Simulation summary

Calculations on WF$_{3}$ adsorbed on Si-terminated t-WSi$_{2}$(112) with optB88-vdW//rev-vdW-DF2 (remark: the same calculation in rev-vdW-DF2 missed its lab check; some starts fell apart, so it may be short-lived) yield an energy of adsorption (negative = exothermic) of -3.92 eV and an energy of formation from W(s), HF(g) and H$_{2}$(g) of -1.93 eV.
With r²SCAN+rVV10 on rev-vdW-DF2 geometries, we obtain for an ordered monolayer of the thiol C4H10S (R-SH → RS* + ½ H2, R = butyl) on (110) face of bare molybdenum (3.58 molecules per nm², 1 per cell) (remark: this kind of calculation missed its lab check; such changes were mostly too negative) a WF shift vs. uncoated substrate of -1.62 eV.
Calculations on tetrakis(dimethylamido)molybdenum adsorbed on a full inhibitor layer of acetic acid (bound by AcOH → C2H3O2* + ½ H2; 5.6 per nm²), less one molecule per cell, on bare TiN(100) surface (1.78 nm² cell) with rev-vdW-DF2//r²SCAN+rVV10 (remark: not checked against measurements; its electronic state is in doubt) yield an E$_{ads}$ of the molecule (negative = bound) of -0.91 eV.
Calculations on gaseous AsMe (name: methylarsenic) with ωB97M-V without VV10//ωB97X-D3(BJ) (remark: not checked against measurements) yield a mean static electronic polarisability of 6.93 Å³.